hybrid DFT (HSE06) predicts that Mg_Si-Li_i in α-quartz SiO2 [P3_221] (charge 0, spin 1/2, about C1 symmetry, nucleus: Si with 4 O at 1.59 to 1.67 Å, 1.67 Å from the atom with the most spin) (remark: the isotropic part lacks core polarization) has a weakest principal silicon-29 hyperfine coupling of 32.6 MHz, a ²⁹Si A-tensor principal component of second-largest magnitude of 34.7 MHz and a largest-magnitude principal value of the ²⁹Si hyperfine tensor of 35.7 MHz.

PBEsol on HSE06 geometries predicts that F on O's site next to Sr on La's site in hexagonal La2O3 [P-3m1] (charge +1, spin 1/2, on the O site with 6 La at a mean 2.73 Å, about C1 symmetry, nucleus: Sr with 6 O at 2.38 to 2.83 Å and 1 F at 2.82 Å, part of the defect, 2.83 Å from the atom with the most spin) (remark: a lower, rearranged state exists; the isotropic part lacks core polarization) has an a_iso(⁸⁷Sr) of 3.20 MHz and an axial part (A∥ − A_iso)/2 of the ⁸⁷Sr hyperfine interaction of -0.53 MHz.

DFT (r2SCAN) gives an In atom (bonded to 6 O; 3.82 Å from the defect) at an O vacancy (charge +2; the missing O was bonded to 3 In and 1 Zn; nearest metals In at 2.3 Å, In at 2.3 Å, Zn at 2.5 Å, In at 2.5 Å and Ga at 3.4 Å) in amorphous In-Ga-Zn oxide (In:Ga:Zn = 3:2:1) (remark: not checked against measurements; a learned potential made the glass; includes a lasting rearrangement of the glass; without the cell's charged background, about 0.2 eV higher per unit of positive charge; with the core hole its sign may differ) an In 1s binding energy shift in the initial-state approximation, relative to the In mean in the pristine film of -0.23 eV and a defect-induced initial-state shift in the In 1s binding energy of the same atom of 0.05 eV.

r2SCAN ΔSCF on r2SCAN+rVV10 geometries gives an N atom (bonded to 2 C, and to Si of the surface) of intact adsorbed pyridine on amorphous Si3N4 with surface densities of 4.3 F per nm² and 4.3 NH per nm² (θ = 0.86 nm⁻²) (remark: its lab check passed, but had no case like this; one small patch, and a learned potential made the glass; the surface is metastable, as it has a lower form; less sure, as electrons probably drifted into a level that the hole pulls down) a N 1s binding energy (referenced to the vacuum level of the adsorbate-free surface, calibrated to one measured line) of 405.75 eV, a binding energy offset of the nitrogen 1s photoemission peak from the substrate's own peak of 2.94 eV and a final-state contribution to the N 1s core-level shift relative to the substrate peak of 0.26 eV.

DFT (r2SCAN) gives Mn impurity in titanium silicide (TiSi2) [Cmcm] (chemical potentials bounded by the elemental phases or spontaneous vacancy formation, competing compounds not considered) (remark: this method missed its lab check; this route is in doubt) a Q (V_Ti mechanism, equilibrium, Ti-rich, from the most stable site) of 9.56 eV and a Si-rich equilibrium activation enthalpy of diffusion via V_Ti, with its most stable site as the zero of energy of 6.04 eV.

optB88-vdW//rev-vdW-DF2 predicts that H2 adsorbed on Ir(211) precovered with 1.8 CH2CHCH2 per nm² (1.09 nm² cell) (remark: the same calculation in rev-vdW-DF2 missed its lab check on clean surfaces; it may split as it lands) has an adsorption energy, with more negative values meaning stronger binding of -0.12 eV.

ωB97M-V/SMD//B3LYP-D4 gives the first transition state in the aqueous cleavage of the Si-Sb bond of SiF3-SbH2 (a cluster model of antimony-doped silicon) by HF (3 further explicit waters, etchant at 1 mol/L, associative path; at this point: Si-F forms and H transfer) a Wiberg bond order between the central Si and the leaving Sb of 0.97, an IAO partial charge of the central Si of 1.61 e, a partial charge on the leaving antimony from intrinsic atomic orbital analysis of 0.25 e and a Wiberg bond order of the Si–F bond being formed of 0.14.

rev-vdW-DF2//r2SCAN+rVV10 predicts that the (10-10) face of GaN, capped with one F per top-layer Ga and one H per top-layer N, after adsorbing 1.0 HF per nm² (A = 0.99 nm² per surface cell) has a vacuum potential energy step change from the unmodified surface, relative to the deep-slab potential of 0.06 eV.

DD-r2SCAN gives Ir on Zr's site in monoclinic ZrO2 [P21/c] (net spin 1 μB at charge 0 and 0 μB at charge -1) (remark: such barriers missed their lab check, and real ones can be far lower) a classical barrier to electron trapping by the defect in charge state 0, from configuration-coordinate curves of 1.53 eV and a Marcus activation energy for electron capture by the defect in charge state 0 of 1.44 eV.

harmonic transition-state theory on rev-vdW-DF2 gives the reaction Ni(CH2CHCH2)(Cp)* → Ni(CH2CHCH2)* + (Cp)* on Al/Ni-terminated NiAl(110) precovered with 12.8 Al per nm² (lateral cell area: 0.94 nm²) (remark: this method missed its lab check on clean surfaces' barriers; the barrier may be far too high, as the path may not begin at the reactant's lowest pose; the saddle has no imaginary mode on a rigid slab; DFT didn't follow the whole path) a log10 γ at 300 °C, γ = reaction probability per gas-surface collision of 0.0.

RPBE ΔSCF on r2SCAN+rVV10 geometries gives a Cl atom (in Cl4W; bonded to W) of reacted WCl6 (split into Cl4W (on Ru) and 2 × Cl (on Ru)) on Ru(0001) (clean surface) (θ = 0.99 nm⁻²) (remark: its lab check passed, but had no case like this; other products may be lower) a BE(Cl 2p3/2) relative to the Fermi edge with single-line experimental calibration of 198.17 eV.

DFT (r2SCAN) predicts that a Zn atom (bonded to 4 O; 3.18 Å from the defect) at an O vacancy (charge +2; the missing O was bonded to 2 In and 2 Zn; nearest metals Zn at 2.3 Å, In at 2.3 Å, In at 2.4 Å, Zn at 2.9 Å and Zn at 3.2 Å) in amorphous In-Ga-Zn-O (In:Ga:Zn = 1:1:2) (remark: not checked against measurements; a learned potential made the glass; includes a lasting rearrangement of the glass; without the cell's charged background, about 0.2 eV higher per unit of positive charge; with the core hole its sign may differ) has a Zn 1s binding energy shift in the initial-state approximation, relative to the Zn mean in the pristine film of -0.07 eV and a defect-induced initial-state shift in the Zn 1s binding energy of the same atom of 0.27 eV.